Computed values

HSE06 on r2SCAN geometries gives an O atom (bonded to 2 In and 1 Zn; 3.35 Å from the defect) at interstitial H (charge -1; as H on metal; nearest metals In at 1.9 Å, In at 2.0 Å, In at 3.6 Å, In at 3.7 Å and In at 3.7 Å) in low-density non-crystalline InGaZnO$_{4}$ (mass density 5.53 g/cm³) (remark: such values missed their lab check; a learned potential made the glass; usually not the lowest form at this charge) a ¹⁷O quadrupolar coupling constant C_Q of 5.65 MHz.
LAK on r2SCAN geometries gives an O atom (bonded to 1 In and 2 Ga; 3.30 Å from the defect) at an O vacancy (charge +2; the missing O was bonded to 4 In; nearest metals In at 2.1 Å, In at 2.2 Å, In at 2.5 Å, In at 2.7 Å and Ga at 3.7 Å) in a-In-Ga-O (cation ratio In:Ga = 1:1) (remark: such values missed their lab check; a learned potential made the glass) a ¹⁷O quadrupolar coupling constant C_Q of 5.89 MHz.